First-principles data

LiGaTiO4 [Imma, orthorhombic]
functional: r2SCANh
calculated band gap: 2.94 eV

PtSnO4 [C2/m, monoclinic], temperature: 300
functional: r2SCAN meta-GGA
lattice thermal conductivity along the c axis at 300 K (BTE, r2SCAN): 21.23 W/(m·K)

CdGeS2 [R-3m, rhombohedral]
functional: HSE06+D3
calculated band gap: 0.97 eV

mercury(II) telluride (HgTe) [Pnnm, orthorhombic]
functional: r2SCAN+rVV10
net magnetic moment μ: 0.00 Bohr magnetons per atom

B3 zinc monoxide
functional: r2SCAN meta-GGA
ΔH_f: -1.62 eV/atom
expt.: ZnO (wurtzite, P63mc): formation enthalpy = -83.17 kcal/mol

Ni2Be2Si [P3m1, trigonal]
functional: phonons alone in r2SCAN, at 300 K
r2SCAN electron mean free path at 300 K: 9.5 nm

LiZr3Co3SnBi2 [P3m1, trigonal], temperature: 300
functional: derived from AMSET without the carriers' screening of phonons (r2SCAN's bands fitted to HSE06's, with spin-orbit coupling), and from the phonons' Boltzmann equation (r2SCAN+rVV10)
figure of merit zT at 900 K and optimal hole doping, with κ_l scaled from its 300 K value: 0.57

Zr2MoC3 [P6_3/mmc, hexagonal]
functional: r2SCAN meta-GGA
net magnetic moment μ: 0.00 Bohr magnetons per atom

LuY(BO3)2 [P-1, triclinic]
functional: r2SCAN0
ΔH_f: -3.40 eV/atom

NiZnSi [P4/nmm, tetragonal]
functional: r2SCAN meta-GGA
G: 40 GPa
E: 108 GPa

YSc4O [Cmcm]
functional: linear response in r2SCAN
electron-phonon interaction constant λ: 0.45

Hf3TaC2N2 [R-3m, rhombohedral]
functional: r2SCAN meta-GGA
reflectance contrast between polarisations at 532 nm: 10 points

Cu2In3Sn [P-4m2, tetragonal]
functional: r2SCAN meta-GGA
transport spin polarisation P_t (negative for minority spin): 0.00 %
lowest Drude plasma frequency in any crystal direction: 6.74 eV
largest principal plasma frequency: 7.34 eV
resistivity–MFP product: 11.4 10⁻¹⁶ Ω m²
resistivity × electron MFP, best axis: 10.9 10⁻¹⁶ Ω m²
resistivity × electron MFP, worst axis: 12.4 10⁻¹⁶ Ω m²

Gd2CuMnO6 [P2_1/m, monoclinic]
functional: HSE06, on the structure from r2SCAN+U, of the electrons alone, at long wavelengths
refraction index: 2.355
birefringence: 0.114

Zn2PN3 [Cmc2_1, orthorhombic]
functional: r2SCAN meta-GGA
cell volume per atom: 10.4 Å³ per atom

TaAs4 [C2/c, monoclinic]
functional: r2SCAN+rVV10
cell volume per atom: 20.7 Å³ per atom